Simulation summary

crystal, method, remark, d(Br–Pt) to the nearest neighbour at q = -1 [Å], Bader net charge on bromine in charge state -1 [e]
substitutional Br on the S site in freestanding 1T-PtS2 monolayer, HSE06, "such sites, shapes and spins missed their lab check", 2.53, -0.34